Within r²SCAN+rVV10, the reaction N2(g) → N2* (addition to dangling bonds; one N atom bonds to each site) at an atom of a step's edge and the lower terrace's nearest (bare Si and bare C) on otherwise hydrogen-covered (0001̄) face of 4H-SiC with bilayer steps (cell cross-section 2.62 nm² parallel to the surface) is found to have a product-state bond length of the newly formed N–Si bond of 1.83 angstrom and a product-state bond length of the newly formed N–C bond of 1.55 angstrom.
Within r²SCAN+rVV10, the reaction F* + HfCp(NMe2)3 → NMe2* + Hf(C5H5)F(NMe2)2 (HfCp(NMe2)3 = (cyclopentadienyl)tris(dimethylamido)hafnium) on amorphous SiO2 with 4.1 F per nm² (1.45 nm² cell) (remark: one patch of a glass that a learned potential made; the slab has a lower form) is found to have a bond distance of the new N-Si bond in the final state of 1.68 angstrom.